Calculated properties

## Bi3SbTe4Br4 (Cm)
rVV10 results
theoretical band gap: 1.00 eV